Simulation summary

r²SCAN predicts that SrO₂ (space group Pnma) (+0.8% equibiaxial strain in (001)) has a threshold energy for strong absorption (10 per micrometer) of 6.548 eV, an optical reflectance for 589 nm light of 6.918 %, an optical constant n at 589 nm of 1.714, an absorption index k at 589 nm of 0.000, an optical constant n at 193 nm of 1.948 and an absorption index k at 193 nm of 0.134.

B1WC predicts that AgC₄P₃ (space group Ima2) has a threshold energy for strong absorption (10 per micrometer) of 1.106 eV, an optical reflectance for 589 nm light of 37.01 %, an optical constant n at 589 nm of 2.265, an absorption index k at 589 nm of 1.930, an optical constant n at 193 nm of 1.103 and an absorption index k at 193 nm of 0.889.

GGA-PBEsol gives Zn₃BeTeS₃ (space group R3m) (Cm-type order, 50% pairs of dissimilar atoms) a threshold energy for strong absorption (10 per micrometer) of 3.191 eV, an optical reflectance for 589 nm light of 23.30 %, an optical constant n at 589 nm of 2.864, an absorption index k at 589 nm of 0.074, an optical constant n at 193 nm of 2.081 and an absorption index k at 193 nm of 2.515.

rVV10 gives C3H3BrO2 (space group Cmc21) (at 3 GPa) a threshold energy for strong absorption (10 per micrometer) of 2.632 eV, an optical reflectance for 589 nm light of 16.57 %, an optical constant n at 589 nm of 2.373, an absorption index k at 589 nm of 0.000, an optical constant n at 193 nm of 1.657 and an absorption index k at 193 nm of 0.387.

r²SCANh predicts that N (space group Immm) (pressurized to 1.5 GPa) has a threshold energy for strong absorption (10 per micrometer) of 9.529 eV, an optical reflectance for 589 nm light of 3.436 %, an optical constant n at 589 nm of 1.455, an absorption index k at 589 nm of 0.000, an optical constant n at 193 nm of 1.567 and an absorption index k at 193 nm of 0.000. As measured, N2 (solid) at ambient pressure has a refractive index of 1.22 (4 K).

r²SCAN predicts that AgAlTiSe4 (space group I-4) has a threshold energy for strong absorption (10 per micrometer) of 1.937 eV, an optical reflectance for 589 nm light of 35.28 %, an optical constant n at 589 nm of 3.666, an absorption index k at 589 nm of 0.941, an optical constant n at 193 nm of 1.885 and an absorption index k at 193 nm of 1.459.

vdW-DF2 predicts that ZnN₆ (space group C2) has a threshold energy for strong absorption (10 per micrometer) of 3.852 eV, an optical reflectance for 589 nm light of 13.13 %, an optical constant n at 589 nm of 2.137, an absorption index k at 589 nm of 0.000, an optical constant n at 193 nm of 0.681 and an absorption index k at 193 nm of 1.695.

r²SCAN gives RhLiRb₂F₆ (space group Fm-3m) a threshold energy for strong absorption (10 per micrometer) of 5.542 eV, an optical reflectance for 589 nm light of 6.163 %, an optical constant n at 589 nm of 1.661, an absorption index k at 589 nm of 0.000, an optical constant n at 193 nm of 2.048 and an absorption index k at 193 nm of 0.104.

r²SCAN gives In3Al2AsSb4 (space group Imm2) (on the lattice of In3Ga2AsSb4) a threshold energy for strong absorption (10 per micrometer) of 1.722 eV, an optical reflectance for 589 nm light of 39.70 %, an optical constant n at 589 nm of 4.122, an absorption index k at 589 nm of 1.053, an optical constant n at 193 nm of 0.866 and an absorption index k at 193 nm of 2.252.

DD-RSH-CAM predicts that Mg2SnSiAs4 (space group I-4) (-2% biaxial strain in the (100) plane) has a threshold energy for strong absorption (10 per micrometer) of 2.442 eV, an optical reflectance for 589 nm light of 32.42 %, an optical constant n at 589 nm of 3.641, an absorption index k at 589 nm of 0.117, an optical constant n at 193 nm of 1.676 and an absorption index k at 193 nm of 2.428.

rev-vdW-DF2 predicts that Zr₂TiS₅Se (space group Cm) (under biaxial strain of -2.25% in the (001) plane, other dimensions fixed) has a threshold energy for strong absorption (10 per micrometer) of 1.112 eV, an optical reflectance for 589 nm light of 44.15 %, an optical constant n at 589 nm of 3.360, an absorption index k at 589 nm of 2.249, an optical constant n at 193 nm of 1.672 and an absorption index k at 193 nm of 2.011.

HSE12s predicts that CdCs₂SbH (space group P2₁/m) has a threshold energy for strong absorption (10 per micrometer) of 2.166 eV, an optical reflectance for 589 nm light of 29.00 %, an optical constant n at 589 nm of 3.308, an absorption index k at 589 nm of 0.280, an optical constant n at 193 nm of 1.425 and an absorption index k at 193 nm of 1.418.

GGA-PBEsol gives GaAl4P4As (space group R3m) (+3.6% shear strain between [0001] and [11-20]) a threshold energy for strong absorption (10 per micrometer) of 2.917 eV, an optical reflectance for 589 nm light of 31.49 %, an optical constant n at 589 nm of 3.557, an absorption index k at 589 nm of 0.045, an optical constant n at 193 nm of 1.212 and an absorption index k at 193 nm of 2.775.

r²SCAN gives AlGa₄CuTe₈ (space group P-42m) (+1.5% uniaxial strain parallel to [001]) a threshold energy for strong absorption (10 per micrometer) of 1.853 eV, an optical reflectance for 589 nm light of 32.84 %, an optical constant n at 589 nm of 3.537, an absorption index k at 589 nm of 0.695, an optical constant n at 193 nm of 1.515 and an absorption index k at 193 nm of 2.261.

M06-HF predicts that NaHSe (space group P4mm) (remark: doubtful: differences from other cells or methods may come from unequal k-meshes, smearings or other settings) has a threshold energy for strong absorption (10 per micrometer) of 7.612 eV, an optical reflectance for 589 nm light of 4.618 %, an optical constant n at 589 nm of 1.547 and an optical constant n at 193 nm of 1.730.

sX-LDA predicts that Ag₂MgGeSe₄ (space group Fmm2) has a threshold energy for strong absorption (10 per micrometer) of 2.151 eV, an optical reflectance for 589 nm light of 24.15 %, an optical constant n at 589 nm of 2.857, an absorption index k at 589 nm of 0.435, an optical constant n at 193 nm of 2.505 and an absorption index k at 193 nm of 1.337.

mBEEF gives Sc4In3N7 (space group I4/mmm) (at 12 GPa) a threshold energy for strong absorption (10 per micrometer) of 3.183 eV, an optical reflectance for 589 nm light of 26.65 %, an optical constant n at 589 nm of 3.121, an absorption index k at 589 nm of 0.188, an optical constant n at 193 nm of 2.368 and an absorption index k at 193 nm of 1.689.

HSE gives Pb₂Cd₂Se₃Te (space group P3m1) (using the Cd₂Hg₂Se₃Te cell parameters) a threshold energy for strong absorption (10 per micrometer) of 2.300 eV, an optical reflectance for 589 nm light of 29.81 %, an optical constant n at 589 nm of 3.404, an absorption index k at 589 nm of 0.048, an optical constant n at 193 nm of 1.830 and an absorption index k at 193 nm of 2.199.

HSE predicts that CaGeP₂O₈ (space group C2/c) has a threshold energy for strong absorption (10 per micrometer) of 7.405 eV, an optical reflectance for 589 nm light of 6.743 %, an optical constant n at 589 nm of 1.702, an absorption index k at 589 nm of 0.000, an optical constant n at 193 nm of 1.916 and an absorption index k at 193 nm of 0.000.

HSE gives PbGe2SSe2 (space group Imm2) (at 2 GPa) a threshold energy for strong absorption (10 per micrometer) of 1.442 eV, an optical reflectance for 589 nm light of 51.27 %, an optical constant n at 589 nm of 5.253, an absorption index k at 589 nm of 2.004, an optical constant n at 193 nm of 1.049 and an absorption index k at 193 nm of 2.035.

evGW0@PBEsol predicts that CdMg₃S₄ (space group P-43m) has a threshold energy for strong absorption (10 per micrometer) of 5.139 eV, an optical reflectance for 589 nm light of 11.80 %, an optical constant n at 589 nm of 2.046, an absorption index k at 589 nm of 0.000, an optical constant n at 193 nm of 2.699 and an absorption index k at 193 nm of 0.695.

GGA-PBEsol gives AgBaPO₄ (space group I-4) a threshold energy for strong absorption (10 per micrometer) of 5.484 eV, an optical reflectance for 589 nm light of 8.101 %, an optical constant n at 589 nm of 1.796, an absorption index k at 589 nm of 0.000, an optical constant n at 193 nm of 2.084 and an absorption index k at 193 nm of 0.708.

LAK gives PtRaCl₆ (space group R-3m) (+0.75% equibiaxial strain in (0001)) a threshold energy for strong absorption (10 per micrometer) of 2.931 eV, an optical reflectance for 589 nm light of 14.96 %, an optical constant n at 589 nm of 2.262, an absorption index k at 589 nm of 0.001, an optical constant n at 193 nm of 1.347 and an absorption index k at 193 nm of 0.541.

MGGAC predicts that Fr2TeCl6 (space group Fm-3m) has a threshold energy for strong absorption (10 per micrometer) of 3.538 eV, an optical reflectance for 589 nm light of 10.27 %, an optical constant n at 589 nm of 1.943, an absorption index k at 589 nm of 0.000, an optical constant n at 193 nm of 1.863 and an absorption index k at 193 nm of 1.735.